With DFT-PBE, we obtain for rocksalt SiC (remark: doubtful: it includes the strain energy of another functional's geometry) an energy relative to the P63mc structure of 738.8 meV/atom. With Stillinger-Weber (force field), we obtain for 15R-ZnS (space group R3m) an energy relative to the P63mc structure of -0.01 meV/atom.